1. amorphous Ga-Zn oxide (Ga:Zn = 2:1), Ga atom (bonded to 4 O; 3.13 Å from the defect) at interstitial H (charge +1; as a hydroxyl; nearest metals Zn at 2.3 Å, Ga at 2.4 Å, Ga at 2.9 Å, Zn at 3.0 Å and Ga at 3.1 Å): r²SCAN (remark: not checked against measurements; a learned potential made the glass; includes a lasting rearrangement of the glass; without the cell's charged background, about 0.2 eV higher per unit of positive charge; with the core hole its sign may differ) initial-state Ga 1s binding-energy shift (relative to its element's mean in the defect-free film) 0.37 eV, initial-state Ga 1s binding-energy shift (relative to the same atom without the defect) 0.04 eV
2. amorphous ternary oxide containing gallium and zinc in a mole ratio of 5 to 1, Ga atom (bonded to 4 O; 3.71 Å from the defect) at an O vacancy holding one H (charge -1; as H on metal; the missing O was bonded to 3 Ga; nearest metals Ga at 1.5 Å, Ga at 1.5 Å, Ga at 1.8 Å, Ga at 3.3 Å and Ga at 3.5 Å): r²SCAN (remark: not checked against measurements; a learned potential made the glass; metals trap two of the electrons; without the cell's charged background, about 0.2 eV higher per unit of positive charge; with the core hole its sign may differ) initial-state Ga 1s binding-energy shift (relative to its element's mean in the defect-free film) 0.20 eV, initial-state Ga 1s binding-energy shift (relative to the same atom without the defect) -0.07 eV